Computed values

According to HSE06 on r²SCAN geometries, a Ga atom (bonded to 4 O; 3.88 Å from the defect) at an O vacancy holding one H (charge +1; as H on metal; the missing O was bonded to 2 In, 1 Ga and 1 Zn; nearest metals Ga at 1.8 Å, Zn at 2.0 Å, In at 2.5 Å, In at 3.1 Å and In at 3.7 Å) in amorphous InGaZnO4 of low density (5.24 g/cm³) (remark: such values missed their lab check; a learned potential made the glass) has a quadrupole interaction constant C_Q of the ⁷¹Ga nucleus of 26.2 MHz.